Simulation summary

MACE-MPA-0 (machine-learned potential) gives Ca2HgGe (I4/mmm) (remark: doubtful) a volume of 25.6 Å³ per atom.

r2SCAN+SOC predicts that monoclinic IrRh5Si4 (#12) (remark: doubtful: it includes the strain energy of another functional's geometry) has a formation energy of -0.81 eV per atom.